Calculated properties

Si(100)(2×1) with H–Si–Si–H dimers after replacement of H by F to a coverage of 5.1 × 10¹⁴ atoms/cm², recoil ejection of F from the surface, F recoil perpendicular to and away from the surface, outermost site, 1 F–Si surface bond, cell area 1.18 nm², 0 K by r²SCAN molecular dynamics (remark: this method missed its lab check on differences between elements' cohesive energies) => recoil energy threshold 6.72 eV, threshold recoil energy normalized to the frozen-atom removal energy 1.17